Calculated properties

aqueous conversion of [Zn(SO4)(OH)(H2O)4]⁻ (octahedral, singlet, ligand bound by 1 sulfuryl O) to [Zn(SO4)(OH)(H2O)2]⁻ (tetrahedral, singlet, ligand bound by 1 sulfuryl O), balanced by liquid water; ligand, in any protonation state: sulfate by r²SCAN-D4/SMD//B3LYP-D4 with no outer waters (remark: not checked against measurements) → standard Gibbs energy change at 25 °C -11.6 kJ/mol
aqueous conversion of [Fe(C4H5NO4)(H2O)3]⁺ (octahedral, sextet, ligand bound by 1 amine N and 2 carboxyl O) to [Fe(C4H6NO4)(OH)(H2O)2]⁺ (octahedral, sextet, ligand bound by 1 amine N and 2 carboxyl O, protonated at carboxyl O), balanced by liquid water; ligand, in any protonation state: iminodiacetate by PBE0-D3(BJ)/SMD//B3LYP-D4 with no outer waters (remark: not checked against measurements) → standard Gibbs energy change at 25 °C 22.0 kJ/mol
aqueous conversion of [Sn(C3H4N2)(H2O)3]²⁺ (distorted seesaw, singlet, ligand bound by 1 ring N, protonated at ring N) to [Sn(C3H4N2)(H2O)2]²⁺ (trigonal pyramidal, singlet, ligand bound by 1 ring N, protonated at ring N), balanced by liquid water; ligand, in any protonation state: pyrazole by ωB97M-V/SMD//B3LYP-D4 with no outer waters (remark: not checked against measurements) → standard Gibbs energy change at 25 °C 13.1 kJ/mol
the aqueous conversion of [ZnCl(OH)(H2O)2] (distorted tetrahedral, singlet) to [ZnCl(OH)(H2O)3] (trigonal bipyramidal, singlet), balanced by liquid water by r²SCAN-D4/SMD//B3LYP-D4 with no outer waters (remark: not checked against measurements) → standard Gibbs energy change at 25 °C 9.4 kJ/mol
aqueous conversion of [MoO3(C2H3O2)]⁻ (tetrahedral, singlet, ligand bound by 1 carboxyl O) to [MoO2(C2H3O2)(OH)2(H2O)]⁻ (octahedral, singlet, ligand bound by 1 carboxyl O), balanced by liquid water; ligand, in any protonation state: acetate by ωB97M-V/SMD//B3LYP-D4 with no outer waters (remark: not checked against measurements) → standard Gibbs energy change at 25 °C 19.9 kJ/mol
aqueous conversion of [Sb(C2H4NO2)(OH)2(H2O)] (roughly square pyramidal, singlet, ligand bound by 1 amine N and 1 carboxyl O) to [Sb(C2H4NO2)(OH)2] (seesaw, singlet, ligand bound by 1 amine N and 1 carboxyl O), balanced by liquid water; ligand, in any protonation state: glycinate by ωB97M-V/SMD//B3LYP-D4 with no outer waters (remark: not checked against measurements) → standard Gibbs energy change at 25 °C -9.8 kJ/mol
reaction [Hf(NH3)(OH)4(H2O)] (distorted octahedral, S = 0) → [Hf(NH3)(OH)4] (trigonal bipyramidal, S = 0) in water, balancing H2O in the liquid state by PBE0-D3(BJ)/SMD//B3LYP-D4 with no outer waters (remark: not checked against measurements) → standard Gibbs energy change at 25 °C 5.9 kJ/mol
aqueous conversion of [La(C2H6O7P2)(H2O)6]⁺ (square antiprismatic, singlet, ligand bound by 2 phosphoryl O, protonated at alcohol O and phosphoryl O ×2) to [La(C2H6O7P2)(H2O)7]⁺ (capped square antiprismatic, singlet, ligand bound by 2 phosphoryl O, protonated at alcohol O and phosphoryl O ×2), balanced by liquid water; ligand, in any protonation state: 1-hydroxyethane-1,1-diphosphonate by LC-ωPBE-D3(BJ)/SMD//B3LYP-D4 with no outer waters (remark: not checked against measurements) → standard Gibbs energy change at 25 °C 8.8 kJ/mol
aqueous conversion of [Fe(C3H6NO3)(H2O)4]²⁺ (octahedral, sextet, ligand bound by 1 alcohol O and 1 carboxyl O, protonated at amine N) to [Fe(C3H7NO3)(OH)(H2O)4]²⁺ (octahedral, sextet, ligand bound by 1 carboxyl O, protonated at alcohol O and amine N), balanced by liquid water; ligand, in any protonation state: L-serinate by ωB97M-V/SMD//B3LYP-D4 with no outer waters (remark: not checked against measurements) → standard Gibbs energy change at 25 °C 10.2 kJ/mol
aqueous conversion of [Sb(HPO4)(OH)2(H2O)]⁻ (seesaw, singlet, ligand bound by 1 phosphoryl O, protonated at phosphoryl O) to [Sb(H2PO4)(OH)3]⁻ (seesaw, singlet, ligand bound by 1 phosphoryl O, protonated at phosphoryl O ×2), balanced by liquid water; ligand, in any protonation state: phosphate by ωB97M-V/SMD//B3LYP-D4 with no outer waters (remark: not checked against measurements) → standard Gibbs energy change at 25 °C -2.0 kJ/mol
the aqueous conversion of [Zn(CH2N5)(OH)(H2O)2] (tetrahedral, singlet, ligand bound by 1 ring N) to [Zn(CH2N5)(OH)(H2O)3] (trigonal bipyramidal, singlet, ligand bound by 1 ring N), balanced by liquid water; ligand, in any protonation state: 5-aminotetrazolate by ωB97M-V/SMD//B3LYP-D4 with 12 explicit outer waters and a learned potential's vibrations (remark: not checked against measurements; unsure by about 10 kJ/mol) → standard Gibbs energy change at 25 °C 4.0 kJ/mol
aqueous conversion of [Al(C6H4O2)(OH)(H2O)3] (octahedral, singlet, ligand bound by 2 phenolic O) to [Al(C6H4O2)(OH)(H2O)2] (trigonal bipyramidal, singlet, ligand bound by 2 phenolic O), balanced by liquid water; ligand, in any protonation state: catecholate by ωB97M-V/SMD//B3LYP-D4 with no outer waters (remark: not checked against measurements) → standard Gibbs energy change at 25 °C -1.5 kJ/mol